MnAu$_4$ (space group I4/m) by r2SCAN => lowest optical phonon at the zone centre (negative if imaginary) 58.37 cm⁻¹
vacancy-ordered double perovskite rubidium hexabromostannate (space group Fm$\bar{3}$m) by HSE06 => volume 36 Å³ per atom
CsLiS (space group P$\bar{6}$m2) by DD-PBE0 => computed band gap 3.9 eV
ZrTaC (space group R3m) by PBEsol (remark: without LO-TO splitting) => highest zone-center phonon 646 cm⁻¹
chalcopyrite copper gallium diselenide (space group I$\bar{4}$2d), -0.5% equibiaxial strain in (100) by PBEsol => energy relative to the unstrained cell 0.289 meV/atom, mean in-plane stress, positive in tension -0.432 GPa
In2Ga3BP6 (space group Pmm2) by HSE06 (remark: doubtful: it includes the strain energy of another functional's geometry) => formation energy -0.3 eV per atom
Y$_6$Al$_2$N (space group Fm$\bar{3}$m) by PBEsol (remark: doubtful: two programs disagree under PBEsol) => electron-phonon coupling constant λ 0.387
Sr2Y2AgAuSe2Te4 (space group Amm2) by PBEsol => formation energy -1.3 eV per atom
Ca2AuAg (space group P4/mmm) by HSE06 => volume 25 Å³ per atom
CoC$_2$N$_2$S$_2$ (space group C2/m), under an applied pressure of 1 GPa by LDA => magnetic moment 0.1 μB per atom
Ta4GeSi7 (space group Pmm2) by PBEsol => volume 15 Å³ per atom
BaFeRhP$_2$ (space group I$\bar{4}$m2), ε = +1% along [001], all other strain components zero by r2SCAN => mean distance to the nearest neighbour 2.494 Å, shortest distance from Ba to its first shell of neighbours 3.390 Å, longest distance from Ba to its first shell of neighbours 4.362 Å
Cs$_2$SrMnI$_5$Br (space group I4mm) by LDA => hole mass (harmonic mean over directions) 0.774 m_e, largest spin moment on one atom 4.301 μB
CsRbK$_2$I$_4$ (space group P2/m) by r2SCAN => electron effective mass 0.35 electron masses
MgScZn4 (space group Pmmm) by PET-OMat-S (machine-learned potential) => lowest optical phonon at the zone centre (negative if imaginary) 78.18 cm⁻¹
delta′-NbN (space group P63/mmc), +1.6% uniaxial strain along [0001] by r2SCAN+rVV10 => computed band gap 0.0 eV; vs observed: unstrained NbN (phase not stated): band gap = 0 eV (a metal, no gap)
LaO$_2$ (space group C2/m) by WC => computed smallest direct gap 3.608 eV
In$_4$Ga$_2$N$_3$As$_3$ (space group P3m1) by vdW-DF3-opt2 => formation energy 0.0 eV per atom
Ge$_3$Pb$_3$C$_2$ (space group R3m) by HSE06 => density of states within about 0.2 eV of the Fermi level 0.190 states/eV per atom
In$_2$GaAs$_2$Sb (space group P$\bar{3}$m1) by HSE06 => density of states within about 0.2 eV of the Fermi level 0.435 states/eV per atom
In$_2$Ga$_2$As$_3$Sb (space group P3m1) by PET-OMAD-S (machine-learned potential) (remark: without LO-TO splitting) => highest zone-center phonon 241 cm⁻¹
NbCrN (space group P4/nmm), uniaxial strain ∥ [001]: +2% by HISS => computed band gap 0.0 eV
Y$_2$PdPtAu$_2$Ag$_2$ (space group C222) by PBEsol+DMFT => largest lasting moment of a d shell in the paramagnet 0.000 μB, largest instantaneous moment of a d shell 0.682 μB, mass enhancement of the quasiparticles 1.002
HgZnSe$_2$ (space group Pmc2$_1$) by HSE06 => lowest optical phonon at the zone centre (negative if imaginary) 25.26 cm⁻¹
AlInO$_2$ (space group I4mm), ε = +2% along [110], all other strain components zero by r2SCAN+D4 => computed smallest direct gap 2.857 eV
Mo$_7$Rh (space group P4/mmm) by mBEEF => density of states within about 0.2 eV of the Fermi level 1.025 states/eV per atom
Ir1 Rh1 Sc1 Si2 (space group I-4m2) by PBEsol => elastic constant C33 329.8 GPa, elastic constant C44 73.53 GPa, Poisson's ratio (Hill average) 0.292, longitudinal speed of sound in a polycrystal 6.013 km/s, transverse speed of sound in a polycrystal 3.259 km/s, elastic Debye temperature 436.0 K
Zr$_4$InN$_2$S (space group P$\bar{6}$m2), in the unit cell of Zr$_4$InC$_2$S by r2SCAN => phonon-limited resistivity at 300 K 41 μΩ cm
Sc$_2$RuAl (space group Fm$\bar{3}$m) by vdW-DF3-opt1 => density of states within about 0.2 eV of the Fermi level 0.549 states/eV per atom, mean Fermi velocity 4.714 10⁵ m/s
Zn3Cd2In2S8 (space group F222) by HSE06 (remark: doubtful: it includes the strain energy of another functional's geometry) => energy of mixing from Zn5In2S8 and Cd5In2S8 in the I-4m2 structure 7.108 meV/atom
barium zirconate (space group I4/mcm), sheared by +3% between the [110] and [001] axes by HSE06+BSE => refractive index at 589 nm with excitons 2.240
Ag$_2$Pd$_3$Sn$_2$ (space group R3m) by r2SCAN => density 10.01 g/cm³, mean distance to the nearest neighbour 2.716 Å, lattice constant a 4.503 Å, lattice constant c 21.90 Å, mean distance from the Ag site to its first shell of neighbours 2.979 Å